{"formula": "Cd3HgSe2Te2", "sg": "#25", "case": "-3% biaxial strain in the (001) plane, other dimensions held", "xc": "Stillinger-Weber (force field)", "strain-induced change in total energy [meV per atom]": 18.50, "direction-averaged in-plane stress σ_ip (positive for tension) [GPa]": -3.341}
{"formula": "zinc-blende Si0.5Ge0.5", "case": "+1.6% biaxial strain in the (001) plane, other dimensions held", "xc": "PET-MAD-S 1.6 (machine-learned potential)", "strain-induced change in total energy [meV per atom]": 6.089, "direction-averaged in-plane stress σ_ip (positive for tension) [GPa]": 2.721}
{"formula": "InGa2P3", "sg": "#119", "case": "+2.25% shear strain between [100] and [001]", "xc": "MACE-MPA-0 (machine-learned potential)", "strain-induced change in total energy [meV per atom]": 1.675, "shear stress [GPa]": 1.047}
{"formula": "B4P2AsSb", "sg": "Pmm2", "case": "+1% uniaxial strain along [001]", "xc": "DFT-PBEsol", "strain-induced change in total energy [meV per atom]": 1.024, "uniaxial stress (+ tensile, − compressive) [GPa]": 2.505}
{"formula": "ordered Sn0.5Ge0.5O", "sg": "#129", "case": "-1.5% biaxial strain in the (001) plane", "xc": "DFT (LDA)", "strain-induced change in total energy [meV per atom]": 4.889, "direction-averaged in-plane stress σ_ip (positive for tension) [GPa]": -3.552}
{"formula": "Au3Ag2Sn", "sg": "C2/m", "case": "+2.4% biaxial strain in the (001) plane", "xc": "MACE-MPA-0 (machine-learned potential)", "strain-induced change in total energy [meV per atom]": 7.632, "direction-averaged in-plane stress σ_ip (positive for tension) [GPa]": 2.524}
{"formula": "K6ZnSe4", "sg": "#186", "case": "+0.75% biaxial strain in the (0001) plane", "xc": "PET-OMat-S (machine-learned potential)", "strain-induced change in total energy [meV per atom]": 0.412, "direction-averaged in-plane stress σ_ip (positive for tension) [GPa]": 0.256}
{"formula": "Rb6ClBr5", "sg": "C2/m", "case": "-1% biaxial strain in the (100) plane", "xc": "MACE-MPA-0 (machine-learned potential)", "strain-induced change in total energy [meV per atom]": 0.778, "direction-averaged in-plane stress σ_ip (positive for tension) [GPa]": -0.353}
{"formula": "Hf2PdH2", "sg": "#139", "case": "-1.5% biaxial strain in the (001) plane", "xc": "SevenNet-l3i5 (machine-learned potential)", "strain-induced change in total energy [meV per atom]": 1.238, "direction-averaged in-plane stress σ_ip (positive for tension) [GPa]": -1.047}
{"formula": "GaAlNP", "sg": "#25", "case": "+2% biaxial strain in the (001) plane", "xc": "r2SCAN+D3(BJ)", "strain-induced change in total energy [meV per atom]": 6.979, "direction-averaged in-plane stress σ_ip (positive for tension) [GPa]": 3.718}
{"formula": "ordered AlAs0.75Sb0.25", "sg": "#25", "case": "-2.4% biaxial strain in the (100) plane", "xc": "DFT-PBE", "strain-induced change in total energy [meV per atom]": 12.23, "direction-averaged in-plane stress σ_ip (positive for tension) [GPa]": -3.274}
{"formula": "ordered Sn0.5Ge0.5C7", "sg": "#115", "case": "-0.5% biaxial strain in the (001) plane", "xc": "DFT (LDA)", "strain-induced change in total energy [meV per atom]": 0.860, "direction-averaged in-plane stress σ_ip (positive for tension) [GPa]": -3.808}
{"formula": "Cd3SeTe2", "sg": "Imm2", "case": "+0.75% biaxial strain in the (001) plane", "xc": "bond-order (force field)", "strain-induced change in total energy [meV per atom]": 0.625, "direction-averaged in-plane stress σ_ip (positive for tension) [GPa]": 0.382}
{"formula": "Ni2AlAs", "sg": "#26", "case": "+2% biaxial strain in the (100) plane", "xc": "SevenNet-0 (machine-learned potential)", "strain-induced change in total energy [meV per atom]": 2.585, "direction-averaged in-plane stress σ_ip (positive for tension) [GPa]": 1.469}
{"formula": "In2PSb", "sg": "R-3m", "case": "+3% biaxial strain in the (0001) plane, other dimensions held", "xc": "PET-OMat-S (machine-learned potential)", "strain-induced change in total energy [meV per atom]": 15.33, "direction-averaged in-plane stress σ_ip (positive for tension) [GPa]": 3.037}
{"formula": "ordered Cd0.2Hg0.8S", "sg": "#119", "case": "+4.5% uniaxial strain along [110], other dimensions held", "xc": "DFT-PBE", "strain-induced change in total energy [meV per atom]": 9.770, "uniaxial stress (+ tensile, − compressive) [GPa]": 2.654}